Computed values

hybrid DFT (HSE06) gives the N$_\text{O}$–Vac$_\text{Al}$ center in θ-aluminium oxide in No. 12 (charge +1, spin 1/2, on the Al site with 4 O at a mean 1.77 Å and the O site with 3 Al at a mean 1.83 Å, about C1 symmetry, nucleus: Al with 6 O at 1.85 to 2.00 Å, part of the defect, 2.73 Å from the atom with the most spin) (remark: the isotropic part lacks core polarization) a ²⁷Al principal hyperfine constant A$_{ii}$ (smallest in magnitude) of -0.97 MHz, an intermediate-magnitude principal component of A(²⁷Al) of -1.02 MHz and a principal ²⁷Al hyperfine coupling of largest magnitude of 1.26 MHz.

hybrid DFT (HSE06) predicts that the Hf$_\text{Al}$ defect in AlN (aluminium nitride) (charge -1, spin 1, about Cs symmetry, nucleus: Al with 4 N at 1.81 to 1.90 Å, 3.24 Å from the atom with the most spin, mean of 2 alike) (remark: the ground state is unsure; the isotropic part lacks core polarization) has a ²⁷Al principal hyperfine constant A$_{ii}$ (smallest in magnitude) of 36.3 MHz, an intermediate-magnitude principal component of A(²⁷Al) of 36.6 MHz and a principal ²⁷Al hyperfine coupling of largest magnitude of 41.4 MHz.